[r2SCAN+U] KNaV₄O₉·2H₂O in No. 15: Curie–Weiss temperature = 16 K
[r2SCAN+U] Mn2V3O8 in C2/m: Curie–Weiss temperature = 42 K
[r2SCAN+U] NiMnO₂(OH) in No. 36: Curie–Weiss temperature = -215 K
[r2SCAN] Ag₂BiF₆ in No. 12: Curie–Weiss temperature = 304 K